| Formula | Symmetry | Method | Formation enthalpy [eV per atom] | experimental value |
|---|---|---|---|---|
| Re$_2$Mn$_2$C | P$\bar{3}$m1, #164 | r2SCAN | 0.0 | - |
| Rb2CaMn4P4 | I4/mmm | r2SCAN+rVV10 | -0.8 | - |
| calcite calcium carbonate | R$\bar{3}$c, #167 | r2SCAN | -2.4 | formation enthalpy = -1207.6 kJ/mol (298 K) |
| CoPd$_3$S$_4$ | P4$_2$/m, #84 | PBEsol | -0.4 | - |
| Ga$_3$Bi$_5$ | P3m1, #156 | r2SCAN+rVV10 | 0.0 | - |
| Ga$_2$TiO$_4$Se | I4/mmm, #139 | r2SCAN+U+rVV10 | -2.0 | - |
| Al2MoSe4 | P-1 | r2SCAN+rVV10 | -0.8 | - |
| RuNbO$_5$ | P2$_1$/c, #14 | r2SCAN+rVV10 | -2.0 | - |
| NiInGe | P2$_1$/m, #11 | r2SCAN | -0.1 | - |
| TaSe | I4/mmm, #139 | r2SCAN+rVV10 | -0.4 | - |
| tetragonal dimanganese boride | - | r2SCAN | -0.3 | formation enthalpy = -91.6 kJ/mol (tetragonal, 298 K) |
| MoMnCo2 | P3m1 | r2SCAN | 0.1 | - |
| NaCa6Ni3O12 | C2 | r2SCAN+U | -2.3 | - |
| InTaO | Pmma, #51 | r2SCAN | -1.4 | - |
| Al$_4$Ge$_3$ | P2/m, #10 | r2SCAN | 0.0 | - |
| GeV$_3$OS$_4$ | P$\bar{1}$, #2 | r2SCAN+rVV10 | -1.3 | - |
| VSi3C4 | P-43m | r2SCAN | -0.1 | - |
| BaAc$_3$Mn$_4$O$_{12}$ | I4/mmm, #139 | r2SCAN | -2.9 | - |
| YSi$_5$ | P1, #1 | r2SCAN | -0.3 | - |
| Fe$_2$Co$_4$GaSi | P4/mmm, #123 | r2SCAN | -0.4 | - |
| V$_2$CoRuAs$_2$ | P2$_1$/m, #11 | r2SCAN | -0.4 | - |
| K3CoSn4 | Pmmn | r2SCAN | -0.2 | - |
| VNi$_3$P$_3$ | Cmcm, #63 | r2SCAN+rVV10 | -0.6 | - |
| AlSn$_2$Se$_5$F | C2/m, #12 | r2SCAN+rVV10 | -1.0 | - |
| TlGeSe | R$\bar{3}$m, #166 | r2SCAN+rVV10 | -0.1 | - |
| MnZr$_3$N$_5$ | Cm, #8 | r2SCAN | -1.4 | - |
| Rb$_{13}$Fe$_{17}$O$_{32}$ | C2, #5 | r2SCAN+U | -1.7 | - |
| BaSr6Ga4HfTa4O24 | R3 | r2SCAN | -3.0 | - |
| GeIr$_2$O$_6$ | P2$_1$/c, #14 | r2SCAN | -1.2 | - |
| Pt$_2$ZrSe$_4$ | P6$_3$/mmc, #194 | r2SCAN+rVV10 | -0.7 | - |
| NiAlSb | R$\bar{3}$m, #166 | r2SCAN+rVV10 | -0.3 | - |
| MgSiP2 | P41212 | r2SCAN | -0.5 | - |